formula	space group	theory	remark	m$_{e}$* [mₑ]
La$_{2}$C$_{2}$P$_{4}$ClF	Pm	r2SCAN+SOC	doubtful: the gap is so narrow that the bands may be inverted	0.62
Te$_{4}$SbAs$_{3}$I$_{4}$	Cm	HSE06+D3(BJ)	-	0.23
BaAsO3	Fm-3m	DFT (PBEsol)	-	0.24
BeSiBiSb	Cc	HSE06 hybrid DFT	-	0.30
In$_{2}$SnCl$_{2}$Br$_{2}$	C2/m	DFT-LDA	-	0.43
InSbO$_{3}$	R3m	HSE06 hybrid DFT	-	0.44
GaAl4P5	R3m	r2SCAN meta-GGA	-	0.33
CsKAg$_{2}$Te$_{2}$	P$\bar{3}$m1	r2SCAN+D3(BJ)	-	0.11
CsGeSbI$_{6}$	P312	r2SCAN+SOC	-	0.87
CuAgSe4O10	P-1	r2SCAN+D4	doubtful	1.32
InAlS$_{2}$	Pnma	DFT-LDA	-	0.23
LiZrPtGa	F$\bar{4}$3m	r2SCAN meta-GGA	-	1.85
CsRbV$_{2}$N$_{4}$	F$\bar{4}$3m	r2SCAN meta-GGA	-	0.26
In$_{2}$Ga$_{3}$AlP$_{6}$	P$\bar{4}$m2	SG4	-	0.37
ScAgF4	P4/mmm	r2SCAN+D3(BJ)-ATM	-	0.64
TlCdRhCl$_{6}$	P312	optB88-vdW	-	1.05
ordered PbZnSe₀.₅S₀.₅Te	Pm	r2SCAN meta-GGA	-	0.23
Rb$_{2}$CdFCl$_{3}$	Immm	HSE06 hybrid DFT	-	0.46
Sc$_{2}$InGa$_{2}$N$_{5}$	I4mm	DFT (PBEsol)	-	0.11
KNaTl2Br4	P2/m	DFT (PBEsol)	-	0.37
RbZnSb	P$\bar{6}$m2	r2SCAN meta-GGA	-	0.07
LaGe$_{2}$NbO$_{8}$	I$\bar{4}$m2	DFT-LDA	-	2.32
Sc2InAlN4	C2/m	BEEF-vdW	doubtful	0.67
CsLiPdF$_{6}$	P312	mBEEF	doubtful	5.10
NaLi$_{2}$AgI$_{4}$	I$\bar{4}$2m	r2SCAN+D4	-	0.33
In$_{6}$PAs$_{5}$	P3m1	r2SCAN meta-GGA	doubtful: the gap is so narrow that the bands may be inverted	0.02
K$_{2}$TlPO$_{4}$	I$\bar{4}$2m	AM05	-	0.99
Sr$_{2}$YSbO$_{6}$	C2/m	optB88-vdW	-	0.56
Pb2SnSTeSe	Imm2	HLE17	-	0.21
MgCdZn$_{2}$S$_{4}$	I$\bar{4}$2m	BLYP	-	0.18
Cs$_{2}$BaZn$_{2}$Se$_{4}$	C2/m	DFT (PBEsol)	-	0.23
BiScSeTe$_{2}$	R$\bar{3}$m	DFT-LDA	doubtful	0.64